First-principles data

Formula; System; Functional; Remark; Result
clean (110) facet of Mo; "reaction MoOCl4 → MoOCl3* + Cl* at a full inhibitor layer of ethanol (bound by EtOH → C2H5O* + ½ H2; 5.9 per nm²), 1.54 nm² cell, gas at 10 Pa"; transition-state theory on optB88-vdW//r²SCAN+rVV10; "not checked against measurements; an upper limit; the inhibitors move aside, over an unknown barrier; with estimated vibrations"; log10 of the reaction probability per collision (400 °C) 0.0
otherwise H-covered Si(001)-2×1, with one C atom in the nearest like top site that isn't bonded to the site; reaction SiHCl3(g) → SiHCl2* + Cl* (dissociative adsorption) at the two atoms of one dimer (bare Si and bare Si), 2.36 nm² cell; HSE06-D3(BJ)//r²SCAN+rVV10; not checked against measurements; "adsorption energy before reaction (negative if bound) -0.61 eV; reaction energy (from the separated reactants to the product) -2.66 eV"
adlayer of dmap on Cu(111); 0.9 nm² cell, dmap: 1-dimethylamino-2-propoxide; RPBE//rev-vdW-DF2; not checked against measurements; "mean formation energy per adsorbate (1.1 per nm², against CH4(g), H2O(g), NH3(g) and H2(g)) 6.39 eV; mean formation energy per adsorbate (2.2 per nm², against CH4(g), H2O(g), NH3(g) and H2(g)) 6.51 eV; mean formation energy per adsorbate (3.3 per nm², against CH4(g), H2O(g), NH3(g) and H2(g)) 6.84 eV; mean formation energy per adsorbate (4.4 per nm², against CH4(g), H2O(g), NH3(g) and H2(g)) 7.08 eV"
gas-phase dissociative electron attachment e⁻ + ReMe3 → ReMe2 + CH3⁻; -; CCSD(T)//ωB97X-D3(BJ); not checked against measurements; thermochemical threshold energy at 0 K 2.49 eV